r2SCAN+rVV10 predicts that a gain peak (mostly the O-H stretch of hydrogen-bonded OH bonded to two Al) in the infrared difference spectrum (after less before, reacting groups only, field normal to the surface, 20 cm-1 line width) of the step Ru(dmbd)(CO)3 → Ru(dmbd)(CO)2* + CO (dmbd = 2,3-dimethylbutadiene) on hydroxylated α-Al2O3(0001) slab bearing 15.3 bridging OH per square nanometer of surface (cell area 1.4 nm²) (remark: such values missed their lab check in r2SCAN+rVV10; the product may have lower forms) has a harmonic vibrational frequency of 3668 cm-1.